When the (010) facet of Zr3In [Cmcm, no. 63] is calculated with the study of adsorption in HSE06+D4 (starting from r2SCAN's structures), the ΔE_ads of H (HSE06-D4) is -0.62 eV. We ran the study of adsorption in HSE06+D4 (starting from r2SCAN's structures) on the (102) surface of ZnGa2GeP4 [I-42m] (slab: large) and found that its ΔE_ads of H (HSE06-D4) is -0.43 eV.